Simulation summary

## TiSi2 (space group Cmcm), substrate-free layer, 0.9 nm thick, parallel to the (010) plane, slab of 6 atomic layers cleaved to leave Si 1.99 Å above the underlying Ti plane on each face
PBEsol on rescaled r²SCAN geometries results
remark: this method missed its lab check on elements' work functions
work function: 5.18 eV

## pseudomorphic Ta on Rh(111), 2 monolayers
r²SCAN+rVV10 results
remark: the slab's magnetism may be an artefact
work function Φ: 5.57 eV
d_min between first-ML atoms and substrate Rh: 2.72 angstrom
Bader charge per atom in the first layer: 0.43 e
absolute Hirshfeld spin moment per atom of the top layer: 0.00 Bohr magnetons
d-band center of the top layer relative to the Fermi level: 0.99 eV

## pseudomorphic Ta/Mg(0001), 1 ML thick
r²SCAN+rVV10 results
work function Φ: 4.77 eV
d_min between first-ML atoms and substrate Mg: 2.98 angstrom
absolute Hirshfeld spin moment per atom of the top layer: 1.37 Bohr magnetons
d-band center of the top layer relative to the Fermi level: 0.80 eV

## pseudomorphic Mo/W(100), 1 ML thick
r²SCAN+rVV10 results
remark: the slab's magnetism may be an artefact
work function Φ: 3.89 eV
d_min between first-ML atoms and substrate W: 2.63 angstrom
Bader charge per atom in the first layer: -0.11 e
absolute Hirshfeld spin moment per atom of the top layer: 0.00 Bohr magnetons
d-band center of the top layer relative to the Fermi level: 0.10 eV

## surface-bound CHC on the mixed Hf/N-terminated (100) plane of HfN, 1.03 nm² of surface per periodic cell
rev-vdW-DF2 results
remark: the surface itself rearranges; the program warned about an electronic state
Φ at 8.8 adsorbates per nm²: 3.56 eV
mean Bader charge per adsorbate at 8.8 per nm²: -0.65 e
Φ at 9.7 adsorbates per nm²: 3.29 eV
mean Bader charge per adsorbate at 9.7 per nm²: -0.67 e
Φ at 10.7 adsorbates per nm²: 3.62 eV
mean Bader charge per adsorbate at 10.7 per nm²: -0.65 e

## an adlayer of NH2 on Al/Ni-terminated NiAl(110), 0.94 nm² cell
rev-vdW-DF2 results
Φ at 1.1 adsorbates per nm²: 4.39 eV
mean Bader charge per adsorbate at 1.1 per nm²: -0.85 e
Φ at 4.3 adsorbates per nm²: 3.46 eV
mean Bader charge per adsorbate at 4.3 per nm²: -0.69 e
Φ at 6.4 adsorbates per nm²: 2.95 eV
mean Bader charge per adsorbate at 6.4 per nm²: -0.70 e

## RuSi (space group Pm-3m), substrate-free layer, 0.76 nm thick, parallel to the (111) plane, 9-layer slab, Si-terminated on both sides
RPBE on rescaled r²SCAN geometries results
remark: this method missed its lab check on elements' work functions
work function: 4.98 eV

## Mo (space group Im-3m), substrate-free layer, 1.42 nm thick, parallel to the (100) plane, 9 ML thick
RPBE on rescaled r²SCAN geometries results
remark: this method missed its lab check on elements' work functions
work function: 3.69 eV

## an adlayer of CH on Si-terminated Mo5Si3(110), 1.01 nm² cell
rev-vdW-DF2 results
Φ at 1.0 adsorbates per nm²: 4.83 eV
mean Bader charge per adsorbate at 1.0 per nm²: -1.18 e
Φ at 4.0 adsorbates per nm²: 4.45 eV
mean Bader charge per adsorbate at 4.0 per nm²: -1.41 e
Φ at 6.0 adsorbates per nm²: 4.28 eV
mean Bader charge per adsorbate at 6.0 per nm²: -1.41 e

## pseudomorphic Os/Ag(111), 3-ML overlayer
r²SCAN+rVV10 results
work function Φ: 5.17 eV
d_min between first-ML atoms and substrate Ag: 2.87 angstrom
Bader charge per atom in the first layer: -0.07 e
absolute Hirshfeld spin moment per atom of the top layer: 0.00 Bohr magnetons
d-band center of the top layer relative to the Fermi level: -1.56 eV

## overlayer of CH3O on Si-terminated CoSi2(111), 1.12 nm² of surface per periodic cell
rev-vdW-DF2 results
remark: the surface itself rearranges; the thin slab's top layer has slid
Φ at 9.9 adsorbates per nm²: 3.39 eV
mean Bader charge per adsorbate at 9.9 per nm²: -0.80 e

## initially unpassivated copper (100) surface with bromine adsorbed to an areal density of 1.0 atoms/nm², simulation cell with a 1.01 nm² cross-section parallel to the surface
RPBE//r²SCAN+rVV10 results
remark: r2SCAN+rVV10 missed its lab check on level shifts
work function Φ: 4.40 eV
Δφ vs. the unmodified surface: 0.05 eV

## SiF-covered Si-terminated TiSi(210) surface (cell axes b < c < a), 0.97 nm² of surface per periodic cell
rev-vdW-DF2 results
remark: at best metastable in rev-vdW-DF2
Φ at 14.4 adsorbates per nm²: 6.54 eV
mean Bader charge per adsorbate at 14.4 per nm²: -0.18 e

## pseudomorphic Cu on graphene, 2 monolayers
r²SCAN+rVV10 results
work function Φ: 4.97 eV
d_min between first-ML atoms and substrate C: 3.35 angstrom
Bader charge per atom in the first layer: 0.00 e
absolute Hirshfeld spin moment per atom of the top layer: 0.00 Bohr magnetons
d-band center of the top layer relative to the Fermi level: -2.68 eV

## overlayer of CH3C on Al-terminated RuAl(100), 1.07 nm² of surface per periodic cell
rev-vdW-DF2 results
Φ at 0.9 adsorbates per nm²: 3.53 eV
mean Bader charge per adsorbate at 0.9 per nm²: -1.70 e
Φ at 2.8 adsorbates per nm²: 3.46 eV
mean Bader charge per adsorbate at 2.8 per nm²: -1.75 e
Φ at 3.7 adsorbates per nm²: 3.38 eV
mean Bader charge per adsorbate at 3.7 per nm²: -1.71 e

## Mg/1H-NbS2 monolayer with one upper-face S monovacancy (one Mg atom, no substrate), as adsorbed, incident from above, supercell with 47 atoms in the sheet
rev-vdW-DF2 results
adatom-side work function: 5.56 eV

## Co (space group P63/mmc), substrate-free layer, 0.4 nm thick, parallel to the (0001) plane, 2 ML thick
PBEsol results
remark: this method missed its lab check on elements' work functions
work function: 5.15 eV

## pseudomorphic Hf film on TiN(111), with the next N layer fully replaced by O, 2-ML overlayer
r²SCAN+rVV10 results
remark: an idealized termination
work function Φ: 4.59 eV
d_min between first-ML atoms and substrate O: 2.29 angstrom
absolute Hirshfeld spin moment per atom of the top layer: 0.58 Bohr magnetons
d-band center of the top layer relative to the Fermi level: 1.79 eV

## F adlayer on the W(110) surface, 1.14 nm² of surface per periodic cell
rev-vdW-DF2 results
remark: may be far too high, as forms that rebuild the surface were set aside
Φ at 22.8 adsorbates per nm²: 7.69 eV
mean Bader charge per adsorbate at 22.8 per nm²: -0.58 e

## NbAs (space group I41md), substrate-free layer, 2.36 nm thick, parallel to the (001) plane, asymmetric slab of 16 atomic layers, Nb-terminated top surface
RPBE on rescaled r²SCAN geometries results
remark: this method missed its lab check on elements' work functions
WF (avg. of top and bottom faces): 4.26 eV

## OH adlayer on the Si-terminated IrSi(011) surface (axes b < a < c), 1.57 nm² of surface per periodic cell
rev-vdW-DF2 results
remark: may be far too high, as forms that rebuild the surface were set aside
Φ at 6.4 adsorbates per nm²: 5.03 eV
mean Bader charge per adsorbate at 6.4 per nm²: -0.77 e

## Rh (space group Fm-3m), substrate-free layer, 0.76 nm thick, parallel to the (100) plane, 4 atomic layers thick, top surface covered by an ordered hydrogen overlayer at 6.9 atoms nm⁻²
r2SCAN results
remark: this method missed its lab check on elements' work functions; magnetic here, unlike the bulk, perhaps spuriously
WF (avg. of top and bottom faces): 5.23 eV

## pseudomorphic Ag/Pt(100), 2-ML overlayer
r²SCAN+rVV10 results
work function Φ: 4.33 eV
d_min between first-ML atoms and substrate Pt: 2.86 angstrom
Bader charge per atom in the first layer: 0.15 e
absolute Hirshfeld spin moment per atom of the top layer: 0.00 Bohr magnetons
d-band center of the top layer relative to the Fermi level: -4.40 eV

## Nb-covered NbSi2(10-12) surface with Si termination (atomic Nb adlayer), 1.53 nm² of surface per periodic cell
rev-vdW-DF2 results
remark: the surface itself rearranges; at best metastable in rev-vdW-DF2; lies above a mixture of thinner and denser layers in rev-vdW-DF2; may be far too high, as forms that rebuild the surface were set aside
Φ at 11.7 adsorbates per nm²: 3.92 eV
mean Bader charge per adsorbate at 11.7 per nm²: 0.31 e

## Ru (space group P63/mmc), free-standing 1.07 nm thick (0001) film, 5 atomic layers, with 7.9 Cl atoms/nm² adsorbed in an ordered layer on the top face
RPBE on rescaled r²SCAN geometries results
remark: this method missed its lab check on elements' work functions
WF (avg. of top and bottom faces): 4.86 eV

## initially unpassivated aluminum (110) surface with nitrogen adsorbed to an areal density of 2.2 atoms/nm², simulation cell with a 0.90 nm² cross-section parallel to the surface
rev-vdW-DF2//r²SCAN+rVV10 results
remark: a rebuilt layer, which a real surface needn't reach; r2SCAN+rVV10 missed its lab check on level shifts
work function Φ: 4.24 eV
Δφ vs. the unmodified surface: -0.02 eV

## tetragonal MoSi2(112) slab with Si termination and a SiH3 adsorbate layer, 1.24 nm² of surface per periodic cell
rev-vdW-DF2 results
remark: the surface itself rearranges
Φ at 8.1 adsorbates per nm²: 4.95 eV
mean Bader charge per adsorbate at 8.1 per nm²: -0.03 e

## pseudomorphic Nb on Al(100), 3 monolayers
r²SCAN+rVV10 results
work function Φ: 4.58 eV
d_min between first-ML atoms and substrate Al: 2.85 angstrom
absolute Hirshfeld spin moment per atom of the top layer: 0.00 Bohr magnetons
d-band center of the top layer relative to the Fermi level: 0.83 eV

## Ir (space group Fm-3m), substrate-free layer, 1.35 nm thick, parallel to the (100) plane, 7 ML thick
RPBE on rescaled r²SCAN geometries results
remark: this method missed its lab check on elements' work functions
work function: 5.40 eV

## Al3Sc (space group Pm-3m), free-standing 0.43 nm thick (110) film, 3 atomic layers, both faces Al-terminated
PBEsol on rescaled r²SCAN geometries results
remark: this method missed its lab check on elements' work functions
work function: 4.29 eV

## pseudomorphic Rh on bare WC(0001), ending in W, 3 monolayers
r²SCAN+rVV10 results
work function Φ: 4.81 eV
d_min between first-ML atoms and substrate W: 2.66 angstrom
Bader charge per atom in the first layer: -0.38 e
absolute Hirshfeld spin moment per atom of the top layer: 1.47 Bohr magnetons
d-band center of the top layer relative to the Fermi level: -1.68 eV

## CuAl2 (space group I4/mcm), substrate-free layer, 3.96 nm thick, parallel to the (110) plane, 37 atomic layers, symmetric Al termination, as-cut d_12 = 1.35 Å to the subsurface Al layer
RPBE on rescaled r²SCAN geometries results
remark: this method missed its lab check on elements' work functions
work function: 4.33 eV